Computed values

| Crystal | Symmetry | Case | Functional | Remark | Result |
|---|---|---|---|---|---|
| AgCu₂Al | I4/mmm, No. 139 | - | r2SCAN | - | D_calc 7.995 g cm⁻³; average nearest-neighbor distance 2.669 angstrom; cell parameter a 3.820 angstrom; unit-cell parameter c 7.457 angstrom; ⟨d⟩ from the Ag site to its 12 NNs 2.680 angstrom |
| Cd₆ZnTe₇ | R3m, No. 160 | - | LDA | - | cell volume per atom 32.6 Å³/atom |
| Au₂CuAl | Cmmm, No. 65 | - | PBEsol | doubtful: it relaxed to a cell whose proportions differ from the given one's by over 8%; without LO-TO splitting | highest optical phonon frequency at Γ 227 cm-1 |
| In₄PAsSb₂ | R3m, No. 160 | - | r2SCAN | without LO-TO splitting | highest optical phonon frequency at Γ 300 cm-1 |
| LiCuHfBr6 | R3 | - | HSE06+D3(BJ) | - | cell volume per atom 25.9 Å³/atom |
| K₂PbHfTe₄ | P2/m, No. 10 | - | PBEsol | without LO-TO splitting | highest optical phonon frequency at Γ 147 cm-1 |
| TiNb₅ | Cmmm, No. 65 | at 7.5 GPa | PBEsol | without LO-TO splitting | highest optical phonon frequency at Γ 238 cm-1 |
| Pb₅S₃Se₂ | R3̄m, No. 166 | -3% uniaxial strain along [0001] | SevenNet-l3i5 (machine-learned potential) | - | cell volume per atom 28.0 Å³/atom |